First-principles data

DFT-r2SCAN run on tetragonal vanadyl molybdate (VMoO5) [P4/n, #85] finished: calculated Eg = 1.29 eV; vs expt.: optical gap 0.9 eV (direct allowed plot, lower of two edges, photoacoustic spectroscopy)